Simulation summary

DFT-r2SCAN gives the (100) surface of MgScZr [I4mm] (8.0 Å film) an electronic density of states near the Fermi level (within about 0.2 eV) of 0.929 states/eV per atom.

DFT-r2SCAN predicts that RuNb5(1 1 0) surface [P4/mmm, no. 123] (9.1 Å thick) has an electronic density of states near the Fermi level (within about 0.2 eV) of 1.088 states/eV per atom.

DFT-r2SCAN gives Al2ZnW [I-4m2, no. 119] an electronic density of states near the Fermi level (within about 0.2 eV) of 0.124 states/eV per atom.

vdW-DF2 predicts that AlNi6Ti5(0 0 1) surface [Immm, no. 71] (17.9 Å thick) has an electronic density of states near the Fermi level (within about 0.2 eV) of 1.199 states/eV per atom.

DFT-HSE06 gives PdIr2Fe(11-20) surface [R-3m, no. 166] (6.7 Å thick) an electronic density of states near the Fermi level (within about 0.2 eV) of 0.611 states/eV per atom, a degree of spin polarisation around EF of 18.27 % and a largest on-site spin moment of 3.595 μ_B.

PBEsol+D3(BJ)-ATM gives the (101) surface of U2N2Te [I4/mmm] (11.0 Å film) an electronic density of states near the Fermi level (within about 0.2 eV) of 1.654 states/eV per atom, a degree of spin polarisation around EF of 97.77 % and a largest on-site spin moment of 1.496 μ_B.

optB88-vdW predicts that Al3RhMg3Si2 [P-62m, no. 189] (remark: doubtful) has an electronic density of states near the Fermi level (within about 0.2 eV) of 0.365 states/eV per atom.

SG4 gives Zn6Cu5Pd(0 1 0) surface [Cmmm, no. 65] (11.4 Å thick) an electronic density of states near the Fermi level (within about 0.2 eV) of 0.371 states/eV per atom.

DFT (LDA) predicts that SnNi2Sb(11-20) surface [P-6m2, no. 187] (3.9 Å thick) (remark: doubtful) has an electronic density of states near the Fermi level (within about 0.2 eV) of 0.468 states/eV per atom.

DFT-PBEsol predicts that a (001) film of BaMg2Au (about 13 Å thick (on the ordered crystal's own axes)) has an electronic density of states near the Fermi level (within about 0.2 eV) of 0.571 states/eV per atom.

vdW-DF gives SnAgSc(11-20) surface [P-6m2, no. 187] (9.3 Å thick) an electronic density of states near the Fermi level (within about 0.2 eV) of 0.835 states/eV per atom.

DFT-HSE06 gives RhMo2Ti2(1 1 0) surface [I4/mmm, no. 139] (8.8 Å thick) an electronic density of states near the Fermi level (within about 0.2 eV) of 0.454 states/eV per atom.

HISS+SOC gives a (10-10) film of Sr6RhSb2 (about 8 Å thick (on the ordered crystal's own axes), with Ba for the outermost Sr) an electronic density of states near the Fermi level (within about 0.2 eV) of 0.501 states/eV per atom.

DFT-r2SCAN gives HfCu2Rb2Te4 [C2/m, no. 12] an electronic density of states near the Fermi level (within about 0.2 eV) of 0.097 states/eV per atom.

DFT-PBEsol predicts that LaAuZn2In [I-4m2] has an electronic density of states near the Fermi level (within about 0.2 eV) of 0.692 states/eV per atom, a Voigt–Reuss–Hill shear modulus of 27.25 GPa, a Hill-averaged Young's modulus of 73.90 GPa, an elastic tensor component C11 of 102.2 GPa, an elastic tensor component C12 of 69.30 GPa and an elastic tensor component C13 of 78.94 GPa.

DFT-PBEsol predicts that a (110) film of Sr4ZnIn (about 8 Å thick, with Ga for the outermost In) has an electronic density of states near the Fermi level (within about 0.2 eV) of 0.869 states/eV per atom.

optB88-vdW gives Sn3IrLa(1 0 0) surface [I4mm, no. 107] (7.1 Å thick) an electronic density of states near the Fermi level (within about 0.2 eV) of 0.507 states/eV per atom.

DFT (LDA) predicts that OsCrKO6(11-20) surface [P312, no. 149] (10.2 Å thick) (remark: not the ground state) has an electronic density of states near the Fermi level (within about 0.2 eV) of 0.397 states/eV per atom, a degree of spin polarisation around EF of 9.61 % and a largest on-site spin moment of 1.798 μ_B.

AM05 gives Mg2Sr3(1 1 0) surface [P4/mmm, no. 123] (11.8 Å thick) an electronic density of states near the Fermi level (within about 0.2 eV) of 0.870 states/eV per atom.

DFT-HSE06 gives Al5RhRu4(1 0 1) surface [P4/mmm, no. 123] (8.7 Å thick) an electronic density of states near the Fermi level (within about 0.2 eV) of 0.284 states/eV per atom.

DFT-r2SCAN gives AlGaFe3 [R-3m, no. 166] an electronic density of states near the Fermi level (within about 0.2 eV) of 0.472 states/eV per atom, a degree of spin polarisation around EF of -23.93 % and a largest on-site spin moment of 2.377 μ_B.

BLYP predicts that AlB2-type tantalum diboride(11-20) surface [P6/mmm, no. 191] (7.7 Å thick) has an electronic density of states near the Fermi level (within about 0.2 eV) of 0.237 states/eV per atom.

HSE12s gives Ga3Ag3Ca(0 1 0) surface [P2_1/m, no. 11] (4.4 Å thick) an electronic density of states near the Fermi level (within about 0.2 eV) of 0.415 states/eV per atom.

DFT-r2SCAN gives the (1 0 0) facet of titanium monosilicide (TiSi) [Cmmm, no. 65] (5.4 Å thick) an electronic density of states near the Fermi level (within about 0.2 eV) of 0.762 states/eV per atom.

DFT-HSE06 predicts that a film, in (110) orientation, of AlNiP (with a thickness of about 12 Å, orientation given in the ordered crystal's own axes) has an electronic density of states near the Fermi level (within about 0.2 eV) of 0.123 states/eV per atom.

mBEEF gives NiSrSi2(11-20) surface [R3m, no. 160] (9.7 Å thick) (remark: doubtful) an electronic density of states near the Fermi level (within about 0.2 eV) of 0.448 states/eV per atom.

SOGGA predicts that a (110) film of NbAu2Ag (about 8 Å thick, with Cu for the outermost Ag) (remark: doubtful) has an electronic density of states near the Fermi level (within about 0.2 eV) of 0.827 states/eV per atom.

DFT-HSE06 predicts that BiAuSr [F-43m, no. 216] has an electronic density of states near the Fermi level (within about 0.2 eV) of 0.033 states/eV per atom.

DFT-HSE06 predicts that NbTi2C(0 1 0) surface [C2/m, no. 12] (10.6 Å thick) has an electronic density of states near the Fermi level (within about 0.2 eV) of 0.587 states/eV per atom.

DFT-PBEsol gives a (10-10) film of CrRh2 (about 12 Å thick, with Pt for the outermost Rh) an electronic density of states near the Fermi level (within about 0.2 eV) of 1.255 states/eV per atom, a degree of spin polarisation around EF of 8.32 % and a largest on-site spin moment of 2.279 μ_B.

DFT (LDA) gives a 2D form of TiZrSe2Te2 [Pm, no. 6] (1 ML) (remark: doubtful) an electronic density of states near the Fermi level (within about 0.2 eV) of 0.274 states/eV per atom.

DFT-PBEsol predicts that AlYC(1 1 0) surface [Cmcm, no. 63] (16.2 Å thick) has an electronic density of states near the Fermi level (within about 0.2 eV) of 0.403 states/eV per atom.